transition-state theory on r2SCAN+rVV10 run on a single Pd adatom on Ag(111) (remark: this method missed its lab check on barriers; only a scale, as the barrier is under 3 kT) finished: rate per path of hopping in the easiest direction (25 °C) = 2.4e+11 s⁻¹, rate per path of hopping in the easiest direction (100 °C) = 3.6e+11 s⁻¹, rate per path of hopping in the easiest direction (250 °C) = 5.8e+11 s⁻¹, rate per path of hopping in the easiest direction (400 °C) = 7.6e+11 s⁻¹
transition-state theory on r2SCAN+rVV10 run on single Cu adatom on 1 ML pseudomorphic Cu/Mo(110) (remark: not checked against measurements; it's partly embedded in the top layer; the added element's arrangement is assumed) finished: rate per path of hopping in the easiest direction (25 °C) = 110000 s⁻¹, rate per path of hopping in the easiest direction (100 °C) = 3.9e+06 s⁻¹, rate per path of hopping in the easiest direction (250 °C) = 2.1e+08 s⁻¹, rate per path of hopping in the easiest direction (400 °C) = 2e+09 s⁻¹
transition-state theory on r2SCAN+rVV10 with RPBE's prefactor run on a single Co adatom on Co(0001) under 1.5% of biaxial compression (remark: not checked against measurements; only a scale, as the barrier is under 3 kT) finished: rate per path of hopping in the easiest direction (25 °C) = 2.3e+11 s⁻¹, rate per path of hopping in the easiest direction (100 °C) = 3.7e+11 s⁻¹, rate per path of hopping in the easiest direction (250 °C) = 6.4e+11 s⁻¹, rate per path of hopping in the easiest direction (400 °C) = 8.6e+11 s⁻¹
transition-state theory on RPBE with PBEsol's prefactor run on single Cu atom adsorbed on the Rh(111) surface at a biaxial tensile strain of 3% (remark: not checked against measurements; the program warned about an electronic state; only a scale, as the barrier is under 3 kT) finished: rate per path of hopping in the easiest direction (250 °C) = 2.1e+11 s⁻¹, rate per path of hopping in the easiest direction (400 °C) = 3.4e+11 s⁻¹
transition-state theory on r2SCAN+rVV10 run on single Cu adatom on the W(110) surface whose outermost layer is one-quarter In (remark: not checked against measurements; the added element's arrangement is assumed) finished: rate per path of hopping in the easiest direction (25 °C) = 0.069 s⁻¹, rate per path of hopping in the easiest direction (100 °C) = 39 s⁻¹, rate per path of hopping in the easiest direction (250 °C) = 54000 s⁻¹, rate per path of hopping in the easiest direction (400 °C) = 3e+06 s⁻¹
transition-state theory on PBEsol with r2SCAN+rVV10's prefactor run on single Cu atom adsorbed on the Ru(0001) surface at a biaxial tensile strain of 1.5% (remark: not checked against measurements) finished: rate per path of hopping in the easiest direction (25 °C) = 9.7e+09 s⁻¹, rate per path of hopping in the easiest direction (100 °C) = 2.9e+10 s⁻¹, rate per path of hopping in the easiest direction (250 °C) = 9.9e+10 s⁻¹
transition-state theory on PBEsol with r2SCAN+rVV10's prefactor run on Ru/Ru(2 ML)/Ir(111) (single adatom, pseudomorphic film) (remark: not checked against measurements; the added element's arrangement is assumed) finished: rate per path of hopping in the easiest direction (25 °C) = 72 s⁻¹, rate per path of hopping in the easiest direction (100 °C) = 11000 s⁻¹, rate per path of hopping in the easiest direction (250 °C) = 3.2e+06 s⁻¹, rate per path of hopping in the easiest direction (400 °C) = 7.6e+07 s⁻¹
transition-state theory on HSE06//r2SCAN+rVV10 with r2SCAN+rVV10's prefactor run on single Mo adatom on a MoS2 monolayer (remark: the same calculation in r2SCAN+rVV10 missed its lab check on barriers; functionals disagree on its spin; only a scale, as the barrier is under 3 kT) finished: rate per path of hopping in the easiest direction (250 °C) = 2e+11 s⁻¹, rate per path of hopping in the easiest direction (400 °C) = 3.7e+11 s⁻¹
transition-state theory on RPBE with r2SCAN+rVV10's prefactor run on a single Cu adatom on Pt(111) (remark: the same calculation in r2SCAN+rVV10 missed its lab check on barriers; only a scale, as the barrier is under 3 kT) finished: rate per path of hopping in the easiest direction (400 °C) = 1.5e+11 s⁻¹
transition-state theory on r2SCAN+rVV10 with PBEsol's prefactor run on a single Cu adatom on two layers of pseudomorphic Ti on Ta(110) (remark: not checked against measurements; the added element's arrangement is assumed; only a scale, as the barrier is under 3 kT) finished: rate per path of hopping in the easiest direction (250 °C) = 9.3e+10 s⁻¹, rate per path of hopping in the easiest direction (400 °C) = 1.8e+11 s⁻¹
transition-state theory on PBEsol with r2SCAN+rVV10's prefactor run on a single Cu adatom on Cu(100) with Mg in a quarter of its top layer (remark: not checked against measurements; the adatom is metastable, as it's lower once it enters or rearranges the surface; the added element's arrangement is assumed) finished: rate per path of hopping in the easiest direction (25 °C) = 630 s⁻¹, rate per path of hopping in the easiest direction (100 °C) = 68000 s⁻¹, rate per path of hopping in the easiest direction (250 °C) = 1.4e+07 s⁻¹, rate per path of hopping in the easiest direction (400 °C) = 2.7e+08 s⁻¹
transition-state theory on r2SCAN+rVV10 with PBEsol's prefactor run on single Ir atom adsorbed on the Ti(0001) surface at a biaxial tensile strain of 1.5% (remark: not checked against measurements) finished: rate per path of hopping in the easiest direction (25 °C) = 6.6e+08 s⁻¹, rate per path of hopping in the easiest direction (100 °C) = 3.4e+09 s⁻¹, rate per path of hopping in the easiest direction (250 °C) = 2.2e+10 s⁻¹, rate per path of hopping in the easiest direction (400 °C) = 6.2e+10 s⁻¹
transition-state theory on r2SCAN+rVV10 run on single Rh adatom on uncoated NiAl(110) (remark: this method missed its lab check on barriers) finished: rate per path of hopping in the easiest direction (25 °C) = 18000 s⁻¹, rate per path of hopping in the easiest direction (100 °C) = 820000 s⁻¹, rate per path of hopping in the easiest direction (250 °C) = 6.3e+07 s⁻¹, rate per path of hopping in the easiest direction (400 °C) = 6.9e+08 s⁻¹
transition-state theory on r2SCAN+rVV10 run on single Nb adatom on the Nb(110) surface (remark: this method missed its lab check on barriers; functionals disagree on its spin) finished: rate per path of hopping in the easiest direction (25 °C) = 1.8e+07 s⁻¹, rate per path of hopping in the easiest direction (100 °C) = 1.8e+08 s⁻¹, rate per path of hopping in the easiest direction (250 °C) = 2.5e+09 s⁻¹, rate per path of hopping in the easiest direction (400 °C) = 1.1e+10 s⁻¹
transition-state theory on rev-vdW-DF2 run on isolated Al atom on pristine W2N(001) (tetragonal, prototype β-Mo2N) (remark: the same calculation in r2SCAN+rVV10 missed its lab check on barriers; the surface is metastable, as it has a lower form) finished: rate per path of hopping in the easiest direction (25 °C) = 0.00043 s⁻¹, rate per path of hopping in the easiest direction (100 °C) = 0.78 s⁻¹, rate per path of hopping in the easiest direction (250 °C) = 4000 s⁻¹, rate per path of hopping in the easiest direction (400 °C) = 460000 s⁻¹
transition-state theory on rev-vdW-DF2 with r2SCAN+rVV10's prefactor run on isolated tin atom adsorbed on the graphene basal plane (remark: the same calculation in r2SCAN+rVV10 missed its lab check on barriers; only a scale, as the barrier is under 3 kT) finished: rate per path of hopping in the easiest direction (25 °C) = 3.4e+11 s⁻¹, rate per path of hopping in the easiest direction (100 °C) = 3.5e+11 s⁻¹, rate per path of hopping in the easiest direction (250 °C) = 3.7e+11 s⁻¹, rate per path of hopping in the easiest direction (400 °C) = 3.8e+11 s⁻¹
transition-state theory on rev-vdW-DF2 run on Pt monomer on the bare TiN(111) surface with Ti termination (remark: the same calculation in r2SCAN+rVV10 missed its lab check on barriers; the program warned about an electronic state) finished: rate per path of hopping in the easiest direction (25 °C) = 6.4e+07 s⁻¹, rate per path of hopping in the easiest direction (100 °C) = 4.8e+08 s⁻¹, rate per path of hopping in the easiest direction (250 °C) = 4.8e+09 s⁻¹, rate per path of hopping in the easiest direction (400 °C) = 1.7e+10 s⁻¹
transition-state theory on r2SCAN+rVV10 with PBEsol's prefactor run on a single Co adatom on Pd(100) (remark: this method missed its lab check on barriers; the slab's magnetism may be an artefact) finished: rate per path of hopping in the easiest direction (25 °C) = 0.00053 s⁻¹, rate per path of hopping in the easiest direction (100 °C) = 0.83 s⁻¹, rate per path of hopping in the easiest direction (250 °C) = 3700 s⁻¹, rate per path of hopping in the easiest direction (400 °C) = 380000 s⁻¹
transition-state theory on PBEsol with r2SCAN+rVV10's prefactor run on adsorbed Ni monomer on Si(100)-(2×1) with one H at each end of every surface dimer (remark: the same calculation in r2SCAN+rVV10 missed its lab check on barriers; the adatom is metastable, as it's lower once it enters or rearranges the surface; it lies within the top layers, so is no ordinary adatom) finished: rate per path of hopping in the easiest direction (25 °C) = 8.6e-12 s⁻¹, rate per path of hopping in the easiest direction (100 °C) = 6.3e-07 s⁻¹, rate per path of hopping in the easiest direction (250 °C) = 0.22 s⁻¹, rate per path of hopping in the easiest direction (400 °C) = 260 s⁻¹